hybrid DFT (HSE06) run on Ga2Cu2ZrLa (P-6m2, hexagonal) finished: electronic density of states near the Fermi level (within about 0.2 eV) = 0.841 states/eV per atom